Calculated properties

With transition-state theory on r2SCAN+rVV10, we obtain for one Cl2 molecule in SiO2 (amorphous, low density) (diffusion bottleneck of a single cell, in an Si9O9 ring, centered 2.3 Å from the closest atom of the guest-free glass, closest contact d(Cl–O) = 2.68 Å) (remark: not checked against measurements; the glass is a bond-switching model; may hold only below about 10^3 Pa; uncertain by an order of magnitude or more; a real film may be far more permeable) a log10 of the permeability in mol/(m s Pa) (that cell's, dilute gas, 25 °C) of -30.3.